First-principles data

Compound & Symmetry & System & Theory & Remark & Result & experiment \\
\hline
CuIrTi$_2$Hf$_2$ & P4/mmm & - & AM05 & - & density of states within about 0.2 eV of the Fermi level 0.485 states/eV per atom & - \\
D022 TaPd3 & I4/mmm & +1% biaxial strain in the (110) plane & LDA (VWN) & - & density of states within about 0.2 eV of the Fermi level 0.372 states/eV per atom; mean Fermi velocity 5.158 10⁵ m/s & - \\
CdRuBa$_2$O$_6$ & Fm-3m & - & r²SCAN & - & density of states within about 0.2 eV of the Fermi level 0.536 states/eV per atom; spin polarisation near the Fermi level 100 %; largest spin moment on one atom 1.203 μB & - \\
SnTi$_3$ & Pm-3m & +1.12% shear, axes [110] and [001] & AM05 & - & density of states within about 0.2 eV of the Fermi level 1.491 states/eV per atom; energy relative to the unstrained cell 0.642 meV/atom; shear stress 1.056 GPa & - \\
Mg3VNi4 & R-3m & -2.4% uniaxial strain along [11-20] & BEEF-vdW & - & density of states within about 0.2 eV of the Fermi level 0.818 states/eV per atom & - \\
Rh5Fe & P4/mmm & at 10 GPa & GGA-PBEsol & not the ground state & density of states within about 0.2 eV of the Fermi level 1.225 states/eV per atom; spin polarisation near the Fermi level 4.40 %; largest spin moment on one atom 2.193 μB; orbital moment of the most magnetic element 0.056 μB & - \\
CoTi$_5$ & P4/mmm & - & GGA-PBEsol & - & density of states within about 0.2 eV of the Fermi level 1.202 states/eV per atom; spin polarisation near the Fermi level -2.57 %; shear modulus (Hill average) 51.18 GPa; Young's modulus (Hill average) 136.0 GPa; elastic constant C11 219.1 GPa; elastic constant C12 84.81 GPa & - \\
antiperovskite Sc3InN & Pm-3m & at 3 GPa & GGA-PBEsol & - & density of states within about 0.2 eV of the Fermi level 0.445 states/eV per atom & - \\
UCu2Ge2 & I4/mmm & - & LDA & - & density of states within about 0.2 eV of the Fermi level 1.592 states/eV per atom; spin polarisation near the Fermi level 78.47 %; largest spin moment on one atom 2.070 μB & ordered moment 1.6 μB (ThCr2Si2 type, for U) \\
Rh$_3$PtCo$_4$ & R3m & at 10 GPa & r²SCAN & - & density of states within about 0.2 eV of the Fermi level 1.067 states/eV per atom; spin polarisation near the Fermi level -34.43 %; largest spin moment on one atom 2.076 μB & - \\
Al$_3$Co$_4$Ta & P4/mmm & - & HSE & - & density of states within about 0.2 eV of the Fermi level 0.235 states/eV per atom & - \\
ZrGa & Cmcm & - & HSE & - & density of states within about 0.2 eV of the Fermi level 0.445 states/eV per atom; mean Fermi velocity 5.446 10⁵ m/s & - \\
Au$_2$MgCa$_2$ & Immm & - & GGA-PBEsol & - & density of states within about 0.2 eV of the Fermi level 0.530 states/eV per atom; shear modulus (Hill average) 21.65 GPa; Young's modulus (Hill average) 57.43 GPa; Poisson's ratio (Hill average) 0.326; longitudinal speed of sound in a polycrystal 3.473 km/s; transverse speed of sound in a polycrystal 1.764 km/s & - \\
Zr$_2$In$_2$Se$_3$S$_3$ & Pm & (001)-plane biaxial strain: +3% & SCAN+rVV10 & - & density of states within about 0.2 eV of the Fermi level 0.668 states/eV per atom & - \\
Y4Au2InGa & R-3m & - & LDA & - & density of states within about 0.2 eV of the Fermi level 0.804 states/eV per atom & - \\
GaRh$_2$Fe & P4/mmm & - & GGA-PBEsol & - & density of states within about 0.2 eV of the Fermi level 0.740 states/eV per atom; mean Fermi velocity 2.729 10⁵ m/s; spin polarisation near the Fermi level -74.57 %; shear modulus (Hill average) 71.99 GPa; Young's modulus (Hill average) 194.7 GPa; elastic constant C11 253.7 GPa & - \\
Co$_3$NbGe$_2$ & P4/mmm & - & GAM & - & density of states within about 0.2 eV of the Fermi level 0.645 states/eV per atom; spin polarisation near the Fermi level 20.83 %; largest spin moment on one atom 0.612 μB & - \\
Cd4SSeTe2 & C2/m & - & r²SCAN & - & density of states within about 0.2 eV of the Fermi level 0.217 states/eV per atom & - \\
Ga$_4$Mo$_3$Mn & P4/mmm & - & rMS-RPBEl & not the ground state & density of states within about 0.2 eV of the Fermi level 0.748 states/eV per atom; spin polarisation near the Fermi level -5.84 %; largest spin moment on one atom 3.316 μB & - \\
Ga$_2$Hg$_2$Sr & P4/nmm & (110)-plane biaxial strain: -1% & r²SCAN & doubtful & density of states within about 0.2 eV of the Fermi level 0.324 states/eV per atom & - \\
PtMgLiAs & F-43m & - & LDA (VWN) & - & density of states within about 0.2 eV of the Fermi level 0.153 states/eV per atom; mean Fermi velocity 6.272 10⁵ m/s & - \\
AlCo$_5$ & P-62m & (0001)-plane biaxial strain: +2% & r²SCAN & - & density of states within about 0.2 eV of the Fermi level 0.667 states/eV per atom; spin polarisation near the Fermi level -56.66 %; largest spin moment on one atom 1.814 μB & - \\
Pd$_3$SrB & Imma & fixed SrNi$_3$B cell & GAM & - & density of states within about 0.2 eV of the Fermi level 0.292 states/eV per atom & - \\
FeMoV & P4/nmm & fixed VCrFe cell & GGA-PBEsol & - & density of states within about 0.2 eV of the Fermi level 0.687 states/eV per atom; spin polarisation near the Fermi level -9.87 %; largest spin moment on one atom 1.548 μB; magnetocrystalline anisotropy (positive for an easy axis) -0.037 meV/atom; magnetocrystalline anisotropy per volume (positive for an easy axis) -0.512 MJ/m³; orbital moment of the most magnetic element 0.029 μB & - \\
ZnRuSr$_2$O$_6$ & I4/m & - & GGA-PBEsol & - & density of states within about 0.2 eV of the Fermi level 0.433 states/eV per atom; spin polarisation near the Fermi level 93.22 %; elastic constant C11 224.4 GPa; elastic constant C12 86.76 GPa; elastic constant C13 122.4 GPa; elastic constant C33 217.9 GPa & - \\
β-ZrSi & - & - & GGA-PBEsol & - & density of states within about 0.2 eV of the Fermi level 0.268 states/eV per atom; mean Fermi velocity 4.922 10⁵ m/s & - \\
Ti6AuIn & Pm-3 & at 1.5 GPa & r²SCAN & doubtful: the average over energy may be far from the value at the Fermi level itself, and can even change the other way & density of states within about 0.2 eV of the Fermi level 0.934 states/eV per atom & - \\
CdPdMnTi & Pmmm & - & LDA & doubtful & density of states within about 0.2 eV of the Fermi level 0.816 states/eV per atom; mean Fermi velocity 2.522 10⁵ m/s; spin polarisation near the Fermi level -62.43 %; largest spin moment on one atom 2.189 μB & - \\
CoPt2 & I4/mmm & - & GGA-PBEsol & - & density of states within about 0.2 eV of the Fermi level 0.915 states/eV per atom; mean Fermi velocity 4.428 10⁵ m/s; spin polarisation near the Fermi level -45.71 %; largest spin moment on one atom 1.935 μB & - \\
MgIn2S3 & P-3m1 & - & PBEsol+U & - & density of states within about 0.2 eV of the Fermi level 0.373 states/eV per atom & - \\
quaternary Heusler CoFeCrGe & - & - & HSE12s & - & density of states within about 0.2 eV of the Fermi level 0.428 states/eV per atom; spin polarisation near the Fermi level -34.23 %; largest spin moment on one atom 2.861 μB & - \\
KZrCl3 & P6_3/mmc & on the lattice of KTiCl3 & TM & doubtful & density of states within about 0.2 eV of the Fermi level 0.427 states/eV per atom & - \\